## AlGaNb2O8 (Cm)
HSE06+BSE results
ground-state direct-exciton binding energy: 1.235 eV
photon energy of the first optically allowed exciton resonance: 4.348 eV
BSE refractive index at 589 nm: 2.065

## Na2PbF2I4 (I4/mmm)
HSE06 results
electron effective mass: 0.34 m_e

## Nb6Mo5Ni (Immm, No. 71)
HISS results
calculated band-gap energy: 0.00 eV

## rocksalt HgSe, started as I4/mmm
PET-OMat-S (machine-learned potential) results
ΔHf: -0.04 eV atom⁻¹
expt.: HgSe (cubic, F-43m): formation enthalpy = -59 kJ/mol, or -0.306 eV/atom

## BaCaPb (Pnma), at 4 GPa
MGGAC results
calculated band-gap energy: 0.56 eV

## ordered PbAs0.5P0.5 (Amm2, No. 38)
MS2 results
D(E) averaged from about 0.4 eV below to about 0.4 eV above EF: 0.353 states/eV per atom

## Li10Zn4O9 (P42/nmc, No. 137), +1.5% biaxial strain in the (001) plane, other dimensions held
r2SCAN results
electron effective mass: 0.51 m_e

## UCoGa5 (P4/mmm), +2% uniaxial strain along [001]
PET-OMat-S (machine-learned potential) results
lowest optical phonon frequency at Γ (imaginary shown as negative): 99.29 1/cm

## Mg5Zr4 (I4/mmm, No. 139)
PBEsol results
remark: without LO-TO splitting
highest Γ-point phonon frequency: 245 1/cm

## PbCdSn2TeSe3 (C2)
MACE-MPA-0 (machine-learned potential) results
ΔHf: -0.44 eV atom⁻¹

## Ba2CaScTi2O9 (P-3m1, No. 164)
MACE-MPA-0 (machine-learned potential) results
ΔHf: -3.14 eV atom⁻¹

## Ga2AlP3 (F222, No. 22)
HSE06 results
D(E) averaged from about 0.2 eV below to about 0.2 eV above EF: 0.278 states/eV per atom

## Rb2NaCoH6 (P-3m1, No. 164), +3.6% shear strain between [0001] and [1-100]
DD-r2SCANH results
calculated band-gap energy: 6.15 eV

## TaMnPt6 (P4/mmm, No. 123)
rVV10 results
vL (polycrystal): 4.372 km/s
polycrystalline shear wave velocity: 2.276 km/s
θD^el: 300.8 K

## Sb2Se2Te (R-3m, No. 166)
TPSSh results
calculated band-gap energy: 0.81 eV

## ordered Sn0.5Ge0.5O (Pc, No. 7), +1% biaxial strain in the (010) plane
r2SCAN+rVV10 results
unit-cell parameter a: 4.942 Å
lattice parameter b: 5.424 Å
unit-cell parameter c: 5.209 Å
D_calc: 5.314 g/cc
average nearest-neighbor distance ⟨dNN⟩: 1.963 Å
shortest Ge–neighbor distance in the first coordination shell: 1.888 Å

## Mn2Ga2Si (P-3m1, No. 164), -3% biaxial strain in the (0001) plane
MGGAC results
calculated band-gap energy: 0.00 eV

## Pb2Sc2O5 (P4/mmm, No. 123)
r2SCAN+rVV10 results
hole effective mass (harmonic mean over directions): 0.622 m_e

## Sc5SiTe4 (I4/m), +1.5% biaxial strain in the (001) plane
r2SCAN results
unit-cell parameter a: 9.385 Å
unit-cell parameter c: 5.742 Å
D_calc: 5.012 g/cc
average nearest-neighbor distance ⟨dNN⟩: 2.752 Å
shortest Sc–neighbor distance in the first coordination shell: 2.611 Å
largest Sc–ligand distance in the first coordination shell: 3.264 Å

## VSSe (Cm, No. 8)
HSE06+D3(BJ) results
calculated band-gap energy: 0.61 eV

## Au3Ni4 (C2/m, No. 12), no spin
r2SCAN results
cell volume per atom: 13.5 Å^3/atom

## Hf2Ni4ZnAl (P-3m1, No. 164)
M06-SX results
cell volume per atom: 14.1 Å^3/atom

## TiMnIrGe (F-43m, No. 216)
HISS results
remark: without LO-TO splitting
highest Γ-point phonon frequency: 303 1/cm

## ordered MgSn0.5Si0.5N2 (I-4, No. 82)
r2SCAN results
ΔHf: -0.89 eV atom⁻¹